Calculated properties

Sn_Ti at the (011) twin boundary in C54 TiSi2, most stable site, one solute atom per 1.13 nm², with a the shortest axis and c the longest by r²SCAN -> smallest Sn-Si spacing around the Sn solute 2.79 angstrom, smallest Sn-Ti spacing around the Sn solute 2.94 angstrom, net atomic charge of the Sn solute (Bader) 0.29 e, Voronoi volume of the Sn solute 17.8 Å^3